DFT results

- clean TiN(100), 1-hexyne adsorbed, 1.16 nm² supercell, gas pressure 10 Pa: transition-state theory on rev-vdW-DF2//r2SCAN+rVV10 (remark: not checked against measurements) lg θ_eq for molecular adsorption at 250 °C, with no reactions considered -7.3
- hcp Ru(10-10) under a thin melt-quenched RuO2 layer, layer of 42 atoms per nm², mean of 2 samples, cut with its top layer 0.78 Å above the next, 92 Å² surface cell: LAK + Boltzmann transport (remark: the same calculation in r2SCAN missed its lab check; a learned potential made the layer) degree of diffuse electron scattering, 1 - p (0 when purely specular) 0.789, (ρ_film − ρ_0)·t/2 for a thick film with two identical surfaces, averaged over current directions 5.33 μΩ cm nm, Δρ·d per surface, thick-film limit, I ∥ [1-210] 7.20 μΩ cm nm, Δρ·d per surface, thick-film limit, I ∥ [0001] 3.46 μΩ cm nm
- 180° domain wall on the (100) plane of Pca2_1 HfO2, with the tetragonal pattern kept and the polar layers in register, under +1% biaxial strain normal to the polar axis: r2SCAN+rVV10 (remark: not checked against measurements) computed bandgap energy (of a single domain, on the supercell's k-mesh) 4.97 eV, computed bandgap energy (with the walls, on the supercell's k-mesh) 4.84 eV, VBM shift relative to a single domain 0.05 eV, conduction band edge energy referenced to the single-domain conduction band edge -0.08 eV
- diamond cubic silicon (Fd-3m), point defect As(i), charge 0, spin 1/2, about Cs symmetry, nucleus: Si with 4 Si at 2.36 Å, 5.29 Å from the atom with the most spin, mean of 2 alike: r2SCAN on HSE06 geometries (remark: the isotropic part lacks core polarization) ²⁹Si Fermi contact term -16.2 MHz, silicon-29 dipolar hyperfine coupling constant (A∥ − A_iso)/2 -1.02 MHz
- one additional N atom incorporated in an amorphous Ta4N5 matrix, in one cell, at the highest saddle of the easiest endless path, with nearby atoms N 1.39, Ta 2.03, Ta 2.07, Ta 2.41 Å away, without zero-point energy: PBEsol on rescaled r2SCAN geometries (remark: not checked against measurements; an unconverged hop may be higher; exchange with the host's own atoms wasn't searched, and may be easier; for H in metallic glasses such barriers are mostly above the measured ones; a learned potential made the glass) E_a for permeation from N2(g) per atom 1.42 eV, diffusion energy barrier 3.43 eV
- perovskite DyAlO3, stress-free, space group Pnma, pseudocubic axes a ≤ b ≤ c, single domain at 0 K and fixed strain: r2SCAN+rVV10 with PBEsol's Born charges and ε∞ minimum principal static relative permittivity 16.0, principal static dielectric constant ε_2 (ε_1 ≤ ε_2 ≤ ε_3) 16.2, static dielectric constant ε_s (largest principal component) 17.4
- the reaction Nb(CH3)2Cl* → Nb(CH3)2* + Cl* on Si-terminated NbSi2(10-12): harmonic transition-state theory on optB88-vdW//rev-vdW-DF2 (remark: the same calculation in rev-vdW-DF2 missed its lab check on barriers; a bond is so stretched that an adsorbate may be little more than its pieces) log10(k_rev/s⁻¹) at 300 °C, per site at unit coverages 9.0
- an isolated pair of neutral P and Hg atoms, lowest electronic state found, relative to the separate atoms: scalar-relativistic PBE0 (remark: not checked against measurements) interaction energy at a separation of 0.25 Å 11082.3 eV, interaction energy at a separation of 0.3 Å 7102.3 eV, interaction energy at a separation of 0.35 Å 4785.1 eV, interaction energy at a separation of 0.4 Å 3332.9 eV, interaction energy at a separation of 0.45 Å 2369.3 eV, interaction energy at a separation of 0.5 Å 1719.1 eV